| Compound | System | Functional | Remark | Indium-115 quadrupolar coupling C_Q [MHz] |
|---|---|---|---|---|
| InGaZnO4 (amorphous, quench rate = 270 K/ps) | In atom (bonded to 5 O; 3.55 Å from the defect) at an O vacancy (charge 0; the missing O was bonded to 2 In and 1 Ga; nearest metals Ga at 1.6 Å, In at 1.7 Å, In at 2.5 Å, In at 3.5 Å and In at 3.5 Å) | LAK on r²SCAN geometries | such values missed their lab check, which had only other elements; a learned potential made the glass | 170 |
| amorphous indium gallium oxide with an atomic In:Ga ratio of 3:1 | In atom (bonded to 5 O; to 6 O without the defect; 2.68 Å from the defect) at an O vacancy holding one H (charge +1; as H on metal; the missing O was bonded to 2 In and 2 Ga; nearest metals Ga at 2.0 Å, In at 2.1 Å, Ga at 2.3 Å, In at 2.7 Å and Ga at 3.3 Å) | LAK on r²SCAN geometries | such values missed their lab check, which had only other elements; a learned potential made the glass | 260 |
| amorphous multicomponent oxide with In, Ga and Zn cations in a mole ratio of 4:1:1 | In atom (bonded to 6 O; 3.97 Å from the defect) at an O vacancy holding one H (charge -1; as H on metal; the missing O was bonded to 1 In and 2 Ga; nearest metals Zn at 1.7 Å, In at 1.8 Å, In at 2.3 Å, In at 2.4 Å and Ga at 3.5 Å) | HSE06 on r²SCAN geometries | such values missed their lab check, which had only other elements; a learned potential made the glass; metals trap two of the electrons, and in HSE06 such forms are almost never as stable as charge +1 | -190 |